Simulation summary

We ran HSE06@PBE on tetragonal Rb<sub>3</sub>TaO<sub>8</sub> [I-42m] and found that its calculated lowest direct band-gap energy E<sub>dir</sub> is 5.739 eV.
We ran r²SCAN on zinc-blende CuCl [F-43m] (initialized in the R3m phase) (remark: doubtful: it includes the strain energy of another functional's geometry) and found that its E − E<sub>WZ</sub> is -0.86 meV atom⁻¹.